Calculated properties

When CsCl-type ScPd is calculated with r²SCAN, the mean phonon frequency (Sc) is 188 cm-1 and the mean phonon frequency (Pd) is 78 cm-1. We ran r²SCAN on BaMgAsF [P4/nmm] and found that its mean phonon frequency (Ba) is 93 cm-1, its mean phonon frequency (Mg) is 247 cm-1, its mean phonon frequency (As) is 140 cm-1 and its mean phonon frequency (F) is 220 cm-1. When tetragonal Y2Pd2O5 [P4_2/m] is calculated with r²SCAN, the mean phonon frequency (Y) is 170 cm-1, the mean phonon frequency (Pd) is 206 cm-1 and the mean phonon frequency (O) is 441 cm-1. We ran r²SCAN on La2EuS4 [I-42d] and found that its mean phonon frequency (La) is 109 cm-1, its mean phonon frequency (Eu) is 91 cm-1 and its mean phonon frequency (S) is 211 cm-1. We ran r²SCAN on CaTi3O7 [Pnma] and found that its mean phonon frequency (Ca) is 209 cm-1, its mean phonon frequency (Ti) is 355 cm-1 and its mean phonon frequency (O) is 437 cm-1. When orthorhombic C5HF4N [Pnma] is calculated with r²SCAN+rVV10, the mean phonon frequency (C) is 917 cm-1, the mean phonon frequency (H) is 1638 cm-1, the mean phonon frequency (N) is 738 cm-1 and the mean phonon frequency (F) is 354 cm-1. We ran r²SCAN+rVV10 on Rb3Cu2Cl7 [Ccce] and found that its mean phonon frequency (Rb) is 72 cm-1, its mean phonon frequency (Cu) is 151 cm-1 and its mean phonon frequency (Cl) is 154 cm-1. When LaC2IO6 [C2/c] is calculated with r²SCAN, the mean phonon frequency (La) is 128 cm-1, the mean phonon frequency (C) is 989 cm-1, the mean phonon frequency (I) is 106 cm-1 and the mean phonon frequency (O) is 491 cm-1. When CaAl12O19 [P63mc] is calculated with r²SCAN, the mean phonon frequency (Ca) is 129 cm-1, the mean phonon frequency (Al) is 445 cm-1 and the mean phonon frequency (O) is 527 cm-1. We ran r²SCAN+U+rVV10 on monoclinic nickel(II) sulfate (NiSO4) [P2_1/m] and found that its mean phonon frequency (Ni) is 206 cm-1, its mean phonon frequency (S) is 673 cm-1 and its mean phonon frequency (O) is 527 cm-1. We ran r²SCAN on CoGe [Pnma] and found that its mean phonon frequency (Co) is 219 cm-1 and its mean phonon frequency (Ge) is 197 cm-1. When orthorhombic Zr3ZnN [Cmcm] is calculated with r²SCAN, the mean phonon frequency (Zr) is 174 cm-1, the mean phonon frequency (Zn) is 153 cm-1 and the mean phonon frequency (N) is 469 cm-1. When trigonal tungsten sulfoselenide (WSeS) [P-3m1] is calculated with r²SCAN+rVV10, the mean phonon frequency (W) is 172 cm-1, the mean phonon frequency (Se) is 207 cm-1 and the mean phonon frequency (S) is 329 cm-1. When monoclinic Cs2Na2IrO4 [C2/m] is calculated with r²SCAN, the mean phonon frequency (Cs) is 72 cm-1, the mean phonon frequency (Na) is 196 cm-1, the mean phonon frequency (Ir) is 147 cm-1 and the mean phonon frequency (O) is 365 cm-1. When trigonal YCrIrO6 [P-31c] is calculated with r²SCAN+U, the mean phonon frequency (Y) is 156 cm-1, the mean phonon frequency (Cr) is 296 cm-1, the mean phonon frequency (Ir) is 196 cm-1 and the mean phonon frequency (O) is 446 cm-1. When rhombohedral Bi6O8S [R-3] is calculated with r²SCAN, the mean phonon frequency (Bi) is 101 cm-1, the mean phonon frequency (O) is 368 cm-1 and the mean phonon frequency (S) is 157 cm-1. When cubic Hg3BeTe4 [P-43m] is calculated with r²SCAN+rVV10, the mean phonon frequency (Hg) is 60 cm-1, the mean phonon frequency (Be) is 383 cm-1 and the mean phonon frequency (Te) is 111 cm-1. We ran r²SCAN+U on cubic Co4B6O13 [I-43m] and found that its mean phonon frequency (Co) is 218 cm-1, its mean phonon frequency (B) is 849 cm-1 and its mean phonon frequency (O) is 587 cm-1. We ran r²SCAN+rVV10 on orthorhombic VSe5 [Cmcm] and found that its mean phonon frequency is 161 cm-1, its Debye temperature of the mean phonon frequency is 310 K, its widest phonon gap is 31 cm-1, its zero point energy is 30.0 meV/atom and its isochoric specific heat at 298 K is 0.316 J/(g K). When trigonal SrPtRuO6 [P312] is calculated with r²SCAN, the mean phonon frequency (Sr) is 118 cm-1, the mean phonon frequency (Pt) is 182 cm-1, the mean phonon frequency (Ru) is 243 cm-1 and the mean phonon frequency (O) is 424 cm-1. We ran r²SCAN on triclinic Rb2Zn(H2P2O7)2·2H2O [P-1] and found that its mean phonon frequency (Rb) is 71 cm-1, its mean phonon frequency (Zn) is 167 cm-1, its mean phonon frequency (H) is 1628 cm-1, its mean phonon frequency (P) is 633 cm-1 and its mean phonon frequency (O) is 494 cm-1. When C4H6ClN3Zn [P21/c] is calculated with r²SCAN+rVV10, the mean phonon frequency (Zn) is 185 cm-1, the mean phonon frequency (C) is 852 cm-1, the mean phonon frequency (N) is 755 cm-1, the mean phonon frequency (H) is 1621 cm-1 and the mean phonon frequency (Cl) is 153 cm-1. When monoclinic LaY2In3Te6 [C2/m] is calculated with r²SCAN+rVV10, the mean phonon frequency is 88 cm-1, the Debye temperature of the mean phonon frequency is 168 K, the widest phonon gap is 0 cm-1, the zero point energy is 16.3 meV/atom and the isochoric specific heat at 298 K is 0.206 J/(g K). We ran r²SCAN+rVV10 on sudovikovite (platinum diselenide) and found that its mean phonon frequency is 166 cm-1, its Debye temperature of the mean phonon frequency is 318 K, its widest phonon gap is 0 cm-1, its zero point energy is 30.8 meV/atom and its isochoric specific heat at 298 K is 0.200 J/(g K). We ran r²SCAN on Mg3In [P63/mmc] and found that its mean phonon frequency (Mg) is 180 cm-1 and its mean phonon frequency (In) is 83 cm-1. When monoclinic (VO)2F4·3H2O [C2/c] is calculated with r²SCAN+U+rVV10, the mean phonon frequency (V) is 347 cm-1, the mean phonon frequency (O) is 433 cm-1, the mean phonon frequency (H) is 1668 cm-1 and the mean phonon frequency (F) is 313 cm-1. We ran r²SCAN on hexagonal lithium peroxide and found that its mean phonon frequency (Li) is 415 cm-1 and its mean phonon frequency (O) is 392 cm-1. We ran r²SCAN on monoclinic sodium orthoniobate (Na3NbO4) [C2/m] and found that its mean phonon frequency (Na) is 215 cm-1, its mean phonon frequency (Nb) is 251 cm-1 and its mean phonon frequency (O) is 422 cm-1. When tetragonal In2TeSe2 [I4_1md] is calculated with r²SCAN+rVV10, the mean phonon frequency (In) is 122 cm-1, the mean phonon frequency (Te) is 85 cm-1 and the mean phonon frequency (Se) is 146 cm-1. When orthorhombic Ca6Co(CN2)2N3 [P2_12_12] is calculated with r²SCAN, the mean phonon frequency (Ca) is 210 cm-1, the mean phonon frequency (Co) is 209 cm-1, the mean phonon frequency (C) is 862 cm-1 and the mean phonon frequency (N) is 484 cm-1. We ran r²SCAN on tetragonal MgGaAlO4 [P4_122] and found that its mean phonon frequency (Mg) is 378 cm-1, its mean phonon frequency (Ga) is 253 cm-1, its mean phonon frequency (Al) is 429 cm-1 and its mean phonon frequency (O) is 510 cm-1. When rhombohedral ordered Ga0.8Al0.2Sb [R3m] is calculated with r²SCAN+rVV10, the mean phonon frequency (Ga) is 165 cm-1, the mean phonon frequency (Al) is 286 cm-1 and the mean phonon frequency (Sb) is 128 cm-1.